Calculated properties

NiRh2Sb3 (space group P63/mmc)
functional: r²SCAN+rVV10
calculated density: 9.53 g/cm3
E_compound − E_competing phases: 12 meV/atom
energy of cohesion: 4.59 eV per atom
density of states at the Fermi level: 0.47 per eV per atom

MoZn3 (space group Pm-3m)
functional: DFT-r2SCAN
G: 89 GPa
Young's modulus of elasticity: 224 GPa